Calculated properties

SnHfO3 [R3m] / SG4 / mean electron effective mass: 0.37 m_e
V2Sn [I4/mmm], +2% biaxial strain in the (100) plane / DFT-PBEsol (remark: without LO-TO splitting) / highest zone-center phonon frequency: 288 cm-1
Sc3As2S [Immm], at 20 GPa / DFT-r2SCAN (remark: without LO-TO splitting) / highest zone-center phonon frequency: 377 cm-1
MoNiAs [P-62m] / DFT-PBEsol / lowest optical phonon at the zone centre (negative if imaginary): 140.0 cm⁻¹ / resistivity from phonons at 300 K (in the basal plane): 82.58 μΩ cm / resistivity from phonons at 300 K (along c): 91.41 μΩ cm / electron-phonon coupling constant λ: 0.620 / electrons' mean free path at 300 K: 2.707 nm